{"formula": "TiAu₂", "sg": "P4/nmm, No. 129", "xc": "r2SCAN meta-GGA", "theoretical density [g/cm³]": 14.28, "mean distance to the closest neighbouring atom [Å]": 2.772, "unit-cell parameter a [Å]": 3.381, "unit-cell parameter c [Å]": 8.991, "mean distance between the gold site and the 12 closest atoms [Å]": 2.954}
{"formula": "CuAl₂Se₃I", "sg": "Cm, No. 8", "xc": "r²SCAN+D3(BJ)", "orientationally averaged effective hole mass (harmonic average) [mₑ]": 1.098}
{"formula": "HfZr₃C₂N₂", "sg": "Pmmm, No. 47", "case": "on the lattice of HfTi3C2N2", "xc": "HSE06 hybrid DFT", "DOS within ~0.2 eV of EF [states/eV per atom]": 0.157}
{"formula": "TaSnS₃Se", "sg": "P3m1, No. 156", "xc": "revTPSS", "DOS within ~0.2 eV of EF [states/eV per atom]": 0.443}
{"formula": "LaPdIn₃", "sg": "I4mm, No. 107", "xc": "MACE-MPA-0 (machine-learned potential)", "bulk modulus K [GPa]": 63}
{"formula": "Cd5S3Te2", "sg": "I-4m2", "case": "-1.5% uniaxial strain along [001]", "xc": "PET-OMAD-S+D3(BJ) (machine-learned potential)", "atomic volume [Å3/atom]": 27.2}
{"formula": "BeZn₄SeTe₄", "sg": "Imm2, No. 44", "case": "+0.5% biaxial strain in the (100) plane", "xc": "r2SCAN meta-GGA", "remark": "without LO-TO splitting", "highest-frequency Γ mode without LO–TO splitting [cm^-1]": 461}
{"formula": "lanthanum yttrium oxide", "sg": "P2/m, No. 10", "xc": "HSE06+BSE", "refractive index n at 589 nm with electron-hole interaction": 2.155}
{"formula": "Ag₂InGaSe₂Te₂", "sg": "C2, No. 5", "xc": "r²SCAN+D3(BJ)-ATM", "atomic volume [Å3/atom]": 28.9}
{"formula": "Pb6CdSe7", "sg": "I4/mmm", "case": "+1% biaxial strain in the (110) plane", "xc": "HSE06 hybrid DFT", "computed smallest direct gap [eV]": 1.016, "E(ε) − E(0) [meV atom⁻¹]": 1.998, "avg. in-plane stress (+ = tension) [GPa]": 1.073}
{"formula": "Ca₂Y₄SO₇", "sg": "R3m, No. 160", "case": "on the lattice of Ca2In4SO7", "xc": "r2SCAN meta-GGA", "remark": "without LO-TO splitting", "highest-frequency Γ mode without LO–TO splitting [cm^-1]": 600}
{"formula": "Al₂CS", "sg": "I4̄2d, No. 122", "xc": "DFT (PBEsol)", "me* [mₑ]": 0.32}
{"formula": "Ag₃NbSe₂Te₂", "sg": "Cmm2, No. 35", "xc": "DD-r²SCANH", "computed energy band gap [eV]": 2.10}
{"formula": "HfMnAu₄", "sg": "P4/mmm, No. 123", "case": "at 8 GPa", "xc": "HSE06 hybrid DFT", "magnetization M [μ_B/atom]": 0.73}
{"formula": "Sc₃Ga₄Si₂", "sg": "P6̄2m, No. 189", "xc": "DFT (PBEsol)", "lowest optical-branch frequency at the BZ center (negative for an imaginary mode) [cm^-1]": 79.87, "300 K lattice-scattering resistivity in the basal plane [μΩ·cm]": 34.06, "ρph(300 K) along c [μΩ·cm]": 55.03, "electron-phonon mass enhancement parameter λ": 0.340, "electron mean free path at 300 K [nm]": 5.512}
{"formula": "SrMgPd₂Zn₂", "sg": "P3̄m1, No. 164", "xc": "OFR2", "atomic volume [Å3/atom]": 19.7}
{"formula": "galena (lead sulfide)", "case": "-1.5% uniaxial strain along [110]", "xc": "HSEsol", "computed energy band gap [eV]": 0.55, "expt.": "unstrained PbS (Fm-3m): band gap 0.4 eV (bulk)"}
{"formula": "PbCd₃Se₃Te", "sg": "Pmm2, No. 25", "case": "-3% biaxial strain in the (010) plane", "xc": "HSE06 hybrid DFT", "computed energy band gap [eV]": 1.88}
{"formula": "PtAu₅", "sg": "Cmmm, No. 65", "case": "-3.6% biaxial strain in the (100) plane", "xc": "r2SCAN meta-GGA", "remark": "without LO-TO splitting", "highest-frequency Γ mode without LO–TO splitting [cm^-1]": 170}
{"formula": "fluorine", "sg": "C2/m, No. 12", "case": "at 3 GPa", "xc": "rVV10", "atomic volume [Å3/atom]": 11.7}
{"formula": "Hf₂ZrRh", "sg": "P4/mmm, No. 123", "case": "+1.6% uniaxial strain along [110], other dimensions held", "xc": "HSE06 hybrid DFT", "lowest optical-branch frequency at the BZ center (negative for an imaginary mode) [cm^-1]": 71.62}
{"formula": "MgYScHfO6", "sg": "R3", "xc": "r²SCAN+rVV10", "enthalpy of formation [eV/atom]": -3.67}
{"formula": "Al2O3", "sg": "P63/mmc", "case": "at 8 GPa", "xc": "r2SCAN meta-GGA", "change in cell volume [%]": -3.121}
{"formula": "IrPt₃", "sg": "P4/mmm, No. 123", "xc": "r2SCAN meta-GGA", "electrical resistivity at 300 K [μΩ·cm]": 13.0}